Measurements on PbZrO3 (Pbam) find a static permittivity of 110 (ceramic, 293 K, at 1 MHz). When rhombohedral PbZrO3 in No. 160 is calculated with r2SCAN meta-GGA, the static k value is 46.

When KTaP2O6(P2O7) in No. 19 is calculated with r2SCAN meta-GGA, the static k value is 7.